Within HSE06, triclinic InBiTa2O8 (P-1) is found to have a longest distance from Bi to its first shell of neighbours of 2.841 Å.
V3Ge (P4/mmm) was studied in r2SCAN+SOC, where its formation energy equals -0.30 eV per atom. When V3Ge (cubic, Pm-3n) is measured, the formation enthalpy is -141.2 kJ/mol (298 K).
Within r2SCAN+SOC, tetragonal NbSi5Mo2Ru4 (I4/mmm) is found to have a formation energy of -0.42 eV per atom.
Within ADP (force field), hexagonal close-packed nickel (applied [1-100]–[11-20] shear of +1.5%) is found to have an energy relative to the unstrained cell of 0.589 meV/atom and a shear stress of 1.149 GPa.
tetragonal Ca2La4In2SO (I4/mmm) was studied in PBEsol, where its density of states within about 0.4 eV of the Fermi level equals 0.632 states/eV per atom and its highest zone-centre vibration of the computed cell equals 363.8 cm⁻¹.
PbSn2ZnSe2S2 (Cm) was studied in PBEsol (remark: doubtful), where its mean electronic relative permittivity equals 14.11 and its long-wavelength refractive index (mean over directions) equals 3.756.
Within TM, La6MoO12 (R-3) (remark: doubtful) is found to have an electron effective mass of 4.50 electron masses.
Within rMS-RPBEl, trigonal MgCd3SeTe3 (P3m1) (+1.5% strain applied along the [11-20] axis) is found to have a calculated band gap of 0.83 eV.
orthorhombic RuGe2 (Pnnm) (at the lattice parameters of PtGe2) was studied in r2SCAN, where its lowest optical phonon at the zone centre (negative if imaginary) equals 53.17 cm⁻¹.
orthorhombic Ca2ThTe2S2 (Cmmm) was studied in SevenNet-0 (machine-learned potential), where its shear modulus (Hill average) equals 15.95 GPa, its Young's modulus (Hill average) equals 41.18 GPa, its highest zone-centre vibration of the computed cell equals 231.5 cm⁻¹, its energy of mixing from Ca2ThTe4 and Ca2ThS4 in the Cmmm structure equals 37.68 meV/atom, its Poisson's ratio (Hill average) equals 0.291 and its longitudinal speed of sound in a polycrystal equals 3.362 km/s.
Within rVV10, TiPtS2Te2 (P3m1) is found to have a density of states within about 0.2 eV of the Fermi level of 0.690 states/eV per atom, a spin polarisation near the Fermi level of 40.04 % and a largest spin moment on one atom of 0.249 μB.
trigonal KRhSe2 (P-3m1) was studied in EV93 (remark: doubtful), where its mean electronic relative permittivity equals 10.28 and its long-wavelength refractive index (mean over directions) equals 3.207.